First-principles data

Mg$_2$Rh$_3$Si in Cmmm, no. 65 by r2SCAN -> energy to give off solid Mg 1.14 eV per Mg atom, mass that the first step gives off as Mg 8.6 %